First-principles data

Li2MgSiO4 (space group P21/c) | r²SCAN | electron effective mass 0.52 m_0
orthorhombic CsCe2CuS4 (space group Cmcm, orthorhombic) | HSE | calculated minimum direct energy gap 1.96 eV
tetragonal FeRh2Pt9 (space group P4/mmm, tetragonal) | r²SCAN | N(EF) 1.25 per eV per atom
monoclinic Pt8Zn2Ge (space group C2/m, monoclinic) | r²SCAN | calculated band gap Eg 0.00 eV